First-principles data

* Pd<sub>2</sub>Bi<sub>2</sub>TeSe (space group #4): PET-MAD-S 1.6 (machine-learned potential) modulus of rigidity (Hill average) 27.36 GPa, Hill-averaged Young's modulus 73.19 GPa, frequency of the highest optical mode at Γ in the computed cell 169.3 cm^-1, E<sub>mix</sub> (ref. PdBiSe and PdBiTe, both P213) 9.641 meV per atom, Poisson's ratio (Hill) 0.338, polycrystalline longitudinal sound velocity 3.419 km/s